Computed values

P1 S5 Sc5 in C2/m, no. 12 was studied in r²SCAN, where its atomic volume equals 19.3 A^3/atom.